Calculated properties

Task: estimate the r²SCAN result for trigonal ZrPd3Cd2 (No. 164).
Answer: E_f -0.5 eV/atom

Task: estimate the r²SCAN result for CsSbBr6 (R-3).
Answer: E_f -0.9 eV/atom

Q: What does HSE give for orthorhombic LiRuF4 (No. 65)?
A: The theoretical band gap Eg is 2.7 eV.

Task: estimate the GGA-PBE result for tetragonal La3Nb2N6 (No. 139).
Answer: E_f -1.3 eV/atom

Task: estimate the HSE result for cubic perovskite PbGeO3.
Answer: theoretical minimum direct band gap 3.01 eV

Q: What does r²SCAN give for CsPt2In (I-42d)?
A: The theoretical band gap Eg is 0.2 eV.

Q: What does r²SCAN give for UReOs (Cmcm)?
A: The mean atomic volume is 18 Å3/atom.

Q: What does r²SCAN give for orthorhombic Na2O2 (No. 71)?
A: The theoretical band gap Eg is 2.5 eV.

Q: What does r²SCAN give for orthorhombic LiBe2BO4 (No. 31)?
A: The density is 2.96 g/cc, the energy relative to the most stable decomposition products is 7 meV atom⁻¹ and the cohesive energy (E_coh) is 6.10 eV/atom.

Task: estimate the r²SCAN+U result for Mn(BF4)F (C2/c).
Answer: magnetic moment per atom 0.0 Bohr magnetons per atom

Q: What does r²SCAN give for hexagonal RuIr3B4 (No. 194)?
A: The density is 14.48 g/cc, the cohesive energy (E_coh) is 6.79 eV/atom and the Fermi-level density of states is 0.31 per eV per atom.

Q: What does r²SCAN+U give for orthorhombic Ba2La2Co4O11 (No. 47)?
A: The E_f is -2.3 eV/atom.

Q: What does r²SCAN give for orthorhombic HoMn6GaGe5 (No. 35)?
A: The density is 7.69 g/cc, the energy relative to the most stable decomposition products is 46 meV atom⁻¹ and the Fermi-level density of states is 0.44 per eV per atom.

Task: estimate the r²SCAN+U result for Na3Ni3MnO8 (C2/m).
Answer: mean atomic volume 10 Å3/atom

Task: estimate the GGA-PBEsol result for tetragonal NaBaFe2O6 (No. 123) (compare: mixture).
Answer: volume calculated with the PBEsol functional 10.89 Å3/atom, E_f (PBEsol) -1.606 eV/atom and largest atomic magnetic moment calculated with the PBEsol functional 2.40 μ_B

Task: estimate the r²SCAN+U result for orthorhombic GaAl2CrO6 (No. 36).
Answer: magnetic moment per atom 0.0 Bohr magnetons per atom